Simulation summary

Formula, Symmetry, Theory, Result
Rb2V2HCl5, Amm2, r2SCAN+U+rVV10, highest magnetic moment on any atom 1.94 Bohr magnetons; magnetization 0.00 T; energy by which FM order is favored over the best competing order -170 meV per magnetic atom
tetragonal Co2Ce10Si5, #97, r2SCAN, highest magnetic moment on any atom 0.95 Bohr magnetons; magnetization 0.00 T; abs(P(EF)) 0.0 %; energy by which FM order is favored over the best competing order -4 meV per magnetic atom